According to r²SCAN, Ba3Hf2O7 [I4/mmm] has a volume of 15.8 A^3/atom.
At the r²SCAN level, La₂Ni₁₂Si₇ [P-6] shows a hyperbolic window width of 0.00 eV and an avg. Im ε_inter for λ from 800 to 2500 nm of 47.
According to r²SCAN+rVV10 shifted to the HSE06 gap, NaLaSeS [R3m] has a photon energy at which the direct absorption coefficient reaches 1 μm⁻¹ of 3.61 eV, a calculated optical absorption onset relative to E_g of 0.55 eV, a photon energy at which the direct absorption coefficient reaches 10 μm⁻¹ of 3.63 eV, a coefficient of direct absorption for 589 nm light of 0.00 per μm and a limiting efficiency of a 0.5-micrometre-thick solar cell based on the direct absorption spectrum of 0.7 %.
According to r²SCAN + SOC, AgTa₃O₈ [Ibam] has a SOC-induced valence-band spin splitting of 0.00 meV, a spin-splitting parameter α of the valence band of 0.00 eV Å, a conduction-electron spin splitting of 0.00 meV and a spin-splitting coefficient α_CB of 0.00 eV Å.
According to r²SCAN, Ni₆Si₂P [P-62m] has a bare Drude plasma energy of 4.00 eV, a lowest of the three principal unscreened plasma energies of 3.63 eV, a ħω of the lowest plasmon of 21.32 eV, a −ε_1/ε_2 at 633 nm of 0.14, a solar absorptance at zero transmittance of 44 % and a luminous transmittance T_lum for a 10 nm thin film of 22 %.
According to r²SCAN, La3Mg3IrPd2 [P-62m] (remark: metallic, and in good metals electrons carry most of the heat) has a ratio of bulk modulus to shear modulus of 3.16, a v_l of 3.70 km/s, a shear wave velocity of 1.74 km/s, an average elastic wave velocity v_m of 1.96 km/s, a Θ_D of 204 K and an amorphous limit of the lattice thermal conductivity of 0.49 W/m-K.
At the r²SCAN+U level, MgMn₆(PO₄)₆ [P1] shows a ⟨q_Bader⟩(Mg) of 1.78 e, a ⟨q_Bader⟩(Mn) of 1.80 e, a ⟨q_Bader⟩(P) of 3.87 e and a ⟨q_Bader⟩(O) of -1.49 e.
According to r²SCAN, PrPd₂Ge [Pnma] has an electric field gradient (EFG) V_zz at palladium nuclei of -6.98 ×10²¹ V/m², a η of the EFG at Pd of 0.74, a magnitude of C_Q(Pd) of 111 MHz, a highest-frequency Pd NQR line of 30.8 MHz, an electric field gradient (EFG) V_zz at germanium nuclei of 5.06 ×10²¹ V/m² and a η of the EFG at Ge of 0.94.
According to r²SCAN, RaCoAm2S5 [I4/mcm] has an unsigned on-site spin magnetic moment (Co, w/ SOC) of 2.29 μ_B, an unsigned on-site spin magnetic moment (Am, w/ SOC) of 5.70 μ_B, an unsigned on-site spin magnetic moment (S, w/ SOC) of 0.15 μ_B and a total spin moment M_spin with spin–orbit coupling (SOC) of 8.70 μB per formula unit.
According to r²SCAN, Ca₂MnNi₃Ge₄ [P-4m2] has a magnitude of C_Q(Mn) of 6.39 MHz and a highest-frequency Mn NQR line of 1.73 MHz.
According to r²SCAN, CaAlAs [Cmcm] has a formation energy from the elements of -0.91 eV per atom.
According to r²SCAN, HfZrCTe [P-3m1] has a ⟨q_Bader⟩(Hf) of 1.73 e, a ⟨q_Bader⟩(Zr) of 1.67 e, a ⟨q_Bader⟩(C) of -2.25 e and a ⟨q_Bader⟩(Te) of -1.16 e.
At the r²SCAN level, CaScPuO₆ [P-31c] shows a minimum plutonium–oxygen bond distance d_min of 2.00 angstrom, a minimum scandium–oxygen bond distance d_min of 2.11 angstrom and a minimum calcium–oxygen bond distance d_min of 2.40 angstrom.
According to r²SCAN, Ag₂Au₃Ge [Cmmm] has an avg. Im ε_inter for λ from 800 to 2500 nm of 39.
At the r²SCAN+rVV10 level, Ba₁₁Cd₈Bi₁₄ [C2/m] shows a Bi 6p orbital occupancy per atom of 4.5 and an E_F-referenced center of mass of the occupied Bi 6p partial DOS of -1.99 eV.
At the r²SCAN level, LaRhAu [P2₁/c] shows a PDOS(E_F) of lanthanum 5d orbitals per eV per atom of La of 0.38, a PDOS(E_F) of lanthanum 4f orbitals per eV per atom of La of 0.039, a PDOS(E_F) of rhodium 4d orbitals per eV per atom of Rh of 0.38 and a PDOS(E_F) of gold 5d orbitals per eV per atom of Au of 0.058.
At the r²SCAN level, Mn₂Rh₃Ir₂ [C2/m] shows a D(E_F) of 0.84 per eV per atom.
At the r²SCAN level, LiBa₂Al(CN₂)₄ [P2₁2₁2₁] shows a shear modulus G of 19.9 GPa, a Young's modulus of 52.3 GPa, a transverse contraction ratio of 0.31, a ρ_calc of 3.22 g/cm³, a B of 44.5 GPa and a universal anisotropy index (5G_V/G_R + K_V/K_R − 6) of 0.52.
According to r²SCAN+U+rVV10 shifted to the HSE06 gap, Cs4FeO3 [P-1] has a calculated optical absorption onset relative to E_g of 0.23 eV, a photon energy at which the direct absorption coefficient reaches 10 μm⁻¹ of 3.29 eV, a coefficient of direct absorption for 589 nm light of 0.00 per μm and a limiting efficiency of a 0.5-micrometre-thick solar cell based on the direct absorption spectrum of 8.0 %.
At the r²SCAN level, La₂MgPt₃Si₄ [P-4m2] shows an imaginary dielectric function ε_2 (interband only) at 3 eV of 11 and an imaginary dielectric function ε_2 (interband only) at 5 eV of 8.2.
According to r²SCAN, Y₄SbS₂ [Cmcm] has a volume of 24.8 A^3/atom.
At the r²SCAN level, AuGeAs2 [I-42d] shows an ε′(633 nm) of -0.04 and an imaginary part of the dielectric constant at a wavelength of 633 nm of 11.
According to r²SCAN+U, Mg2FeWO6 [P21/c] has a volume of 10.5 A^3/atom.
According to r²SCAN, La₆MnSn₂S₁₄ [P3] has a density of states effective mass for electrons of 3.7 m_0, a CB effective density of states at room temperature of 1.8e+20 per cm³, an E(next same-spin CB) − E(lowest CB) of 0.08 eV, an energy offset to the CBM of the other spin channel of 0.08 eV, an effective mass of a hole (m*_h) of 5.7 m_0 and a density-of-states mass m_d* for holes of 5.6 m_0.
According to r²SCAN, epsilon-HfH₂ has an average Bader volume per Hf atom of 13.8 Å³ and an average Bader volume per H atom of 6.0 Å³.
At the r²SCAN level, Au₂ZnGa₈ [C2/m] shows a volume-normalised absorption cross-section of a small spherical particle in water over 400–700 nm of 8.0 μm²/μm³ and a volume-normalised absorption cross-section of a small spherical particle in water over 700–1350 nm of 2.6 μm²/μm³.
At the r²SCAN level, Sr₃Ru₂Ge₇ [Cmmm] shows a D(E_F) of 0.48 per eV per atom.
According to r²SCAN, SrCaHf2O6 [Imm2] has a ratio of bulk modulus to shear modulus of 1.84, a v_l of 6.34 km/s, a shear wave velocity of 3.56 km/s, an average elastic wave velocity v_m of 3.96 km/s, a Θ_D of 498 K and an amorphous limit of the lattice thermal conductivity of 1.3 W/m-K.
According to r²SCAN, BaTiP₂S₈ [P-3] has a ⟨q_Bader⟩(Ba) of 1.57 e, a ⟨q_Bader⟩(Ti) of 1.86 e, a ⟨q_Bader⟩(P) of 1.56 e and a ⟨q_Bader⟩(S) of -0.82 e.
At the HSE level, hannebachite (Ca₂(SO₃)₂·H₂O) shows a calculated electronic band gap of 6.76 eV.
At the r²SCAN level, Sc3GaO [Pm-3m] shows a volume of 16.3 A^3/atom.
According to r²SCAN+U shifted to the HSE06 gap, Cr(SO₄)F [P-1] has a photon energy at which the direct absorption coefficient reaches 1 μm⁻¹ of 4.87 eV, a calculated optical absorption onset relative to E_g of 0.09 eV, a photon energy at which the direct absorption coefficient reaches 10 μm⁻¹ of 5.38 eV, a coefficient of direct absorption for 589 nm light of 0.00 per μm and a limiting efficiency of a 0.5-micrometre-thick solar cell based on the direct absorption spectrum of 0.0 %.